[DFT (PBEsol)] trigonal BiMgKBr6 [No. 149]: modulus of rigidity (Hill average) = 5.47 GPa, Young's modulus (Voigt–Reuss–Hill average) = 14.42 GPa, elastic stiffness c11 = 29.65 GPa, elastic stiffness c12 = 16.03 GPa, elastic stiffness c13 = 9.28 GPa